{"compound": "intermetallic Ag5InSn", "space_group": "C2/c", "system": "Hg substitutional on In, 1-in-4 replacement", "method": "r²SCAN", "lattice constant a [Å]": 12.40, "lattice constant b [Å]": 8.009, "lattice constant c [Å]": 5.477, "mean distance from the doped site to its 9 nearest neighbours [Å]": 2.899, "change in volume per atom [%]": -0.006}
{"compound": "Al2InNP2", "space_group": "I-4m2", "method": "HSE", "calculated widest gap near the Fermi level [eV]": 1.033, "calculated gap between filled and empty levels [eV]": 1.033}
{"compound": "SiP2O7", "space_group": "P21/c", "system": "Ga substitutional on Si, 1-in-4 replacement", "method": "GGA-PBEsol", "remark": "doubtful", "net spin moment of the cell [μB]": 0.448, "largest spin moment on one atom [μB]": 0.033}
{"compound": "intermetallic Zr2Ag3", "space_group": "I4/mmm", "system": "(110)-oriented surface, slab thickness = 7.1 Å", "method": "HSE", "calculated band gap [eV]": 0.00}